Computed values

triclinic CaMg₃Sb₂N₆ (P1) | DFT-r2SCAN | lowest Γ-point phonon frequency excluding acoustic modes (imaginary reported as negative) 139.0 cm-1 | ε∞ (isotropic average) 5.022 | long-wavelength refractive index n∞ averaged over polarisation directions 2.241
trigonal VWCN (P3m1) | DFT-PBEsol | lowest Γ-point phonon frequency excluding acoustic modes (imaginary reported as negative) 249.4 cm-1
CsAgSeF6 (P312) | PET-MAD-S 1.6+D3(BJ) (machine-learned potential) | lowest Γ-point phonon frequency excluding acoustic modes (imaginary reported as negative) -82.90 cm-1
tetragonal LaAg₂Al₂ intermetallic (I4/mmm), at 3 GPa | PET-OMAD-S (machine-learned potential) (remark: doubtful: it relaxed to a cell whose proportions differ from the given one's by over 8%) | lowest Γ-point phonon frequency excluding acoustic modes (imaginary reported as negative) 93.53 cm-1
Ca3Cd2Cu2As4 (P-3m1) | DFT-PBEsol | lowest Γ-point phonon frequency excluding acoustic modes (imaginary reported as negative) 48.83 cm-1
tetragonal NaBe₄As₃ (sodium beryllium arsenide) (P4/mmm) | DFT-PBEsol | lowest Γ-point phonon frequency excluding acoustic modes (imaginary reported as negative) 66.06 cm-1
rhombohedral Mg₂Pt₃As (magnesium platinum arsenide) (R3̄m) | DFT-r2SCAN | lowest Γ-point phonon frequency excluding acoustic modes (imaginary reported as negative) -51.46 cm-1
trigonal In₂SnSTe₂ (P3m1) | DFT-r2SCAN | lowest Γ-point phonon frequency excluding acoustic modes (imaginary reported as negative) 40.61 cm-1
rhombohedral ordered CdSe₀.₄Te₀.₆ (R3m) | DFT-r2SCAN | lowest Γ-point phonon frequency excluding acoustic modes (imaginary reported as negative) 21.46 cm-1
orthorhombic RhGaS (rhodium gallium sulfide) (Pmn2₁) | DFT-r2SCAN | lowest Γ-point phonon frequency excluding acoustic modes (imaginary reported as negative) 86.48 cm-1
GaAl3Sb3As (Pmm2), -1.5% biaxial strain in the (100) plane | DFT-PBEsol | lowest Γ-point phonon frequency excluding acoustic modes (imaginary reported as negative) 54.33 cm-1
orthorhombic indium monosulfide (InS) (Pnnm), +1% biaxial strain in the (001) plane | r²SCAN+D3(BJ) | lowest Γ-point phonon frequency excluding acoustic modes (imaginary reported as negative) 43.02 cm-1 | ε∞ (isotropic average) 8.269 | long-wavelength refractive index n∞ averaged over polarisation directions 2.876
trigonal Ga₉NAs₈ (P31m), +1.6% biaxial strain in the (10-10) plane | DFT-PBEsol (remark: doubtful: differences from other cells or methods may come from unequal k-meshes, smearings or other settings) | lowest Γ-point phonon frequency excluding acoustic modes (imaginary reported as negative) 54.55 cm-1
monoclinic CuC₂N₂S₂ (C2/m) | rVV10 | lowest Γ-point phonon frequency excluding acoustic modes (imaginary reported as negative) -58.89 cm-1
orthorhombic cobalt monoboride (CoB) (Pnma), -3% biaxial strain in the (010) plane | MACE-MPA-0 (machine-learned potential) | lowest Γ-point phonon frequency excluding acoustic modes (imaginary reported as negative) 183.6 cm-1
cubic triiron aluminide (Fe₃Al) (Fm3̄m), +2% biaxial strain in the (001) plane, other dimensions held | MEAM (force field) | lowest Γ-point phonon frequency excluding acoustic modes (imaginary reported as negative) 213.7 cm-1
Al5P4Sb (I-4), -3% biaxial strain in the (001) plane | DFT-r2SCAN | lowest Γ-point phonon frequency excluding acoustic modes (imaginary reported as negative) 122.5 cm-1 | average κL at 300 K 32.37 W/(m·K) | κL (⊥ c, 300 K) 32.40 W/(m·K) | lattice thermal conductivity in the c direction at 300 K 32.30 W/(m·K) | directionally averaged lattice thermal conductivity at 300 K without isotope scattering 32.70 W/(m·K)
PtPdPb (C2/m) | DFT-HSE06 | lowest Γ-point phonon frequency excluding acoustic modes (imaginary reported as negative) 53.54 cm-1
orthorhombic Ba₂HfO₄ (barium hafnium oxide) (Pbam) | DFT-PBEsol | lowest Γ-point phonon frequency excluding acoustic modes (imaginary reported as negative) 20.90 cm-1 | ε∞ (isotropic average) 4.447 | long-wavelength refractive index n∞ averaged over polarisation directions 2.109
tetragonal Rb₂AuH₅ (rubidium gold hydride) (I4mm), +3.6% biaxial strain in the (001) plane | PET-MAD-S 1.6+D3(BJ) (machine-learned potential) | lowest Γ-point phonon frequency excluding acoustic modes (imaginary reported as negative) 71.61 cm-1
cubic VCu₃ intermetallic (Pm3̄m) | SevenNet-0 (machine-learned potential) | lowest Γ-point phonon frequency excluding acoustic modes (imaginary reported as negative) 177.1 cm-1
trigonal KPbIrH₆ (potassium lead iridium hydride) (P3m1) | PET-OMAD-S (machine-learned potential) | lowest Γ-point phonon frequency excluding acoustic modes (imaginary reported as negative) 73.83 cm-1
chalcopyrite LiInS2 (I-42d) | PET-OMAD-S (machine-learned potential) | lowest Γ-point phonon frequency excluding acoustic modes (imaginary reported as negative) 82.32 cm-1
Cd3HgS2Te2 (P3m1) | DFT-PBEsol | lowest Γ-point phonon frequency excluding acoustic modes (imaginary reported as negative) 18.81 cm-1